hafnium osmium germanide Hf4Os7Ge6 (space group Im-3m, No. 229); r²SCAN; volume: 16 Å³ per atom
Ti3W (space group P21/m); r²SCAN; formation energy: 0.0 eV per atom
scandium arsenide ScAs5 (space group P21/m, No. 11); r²SCAN; formation energy: -0.4 eV per atom
iron gallium boride Fe6Ga2B (space group P-62m, No. 189), double counting: fixed, kelvin: 600; r2SCAN+DMFT at 600 K with a fixed double counting, paramagnetic; paramagnet's gap by DMFT: 0.0 eV; paramagnet's largest lasting local moment along one axis by DMFT: 1.82 μB; largest instantaneous local moment along one axis by DMFT: 2.33 μB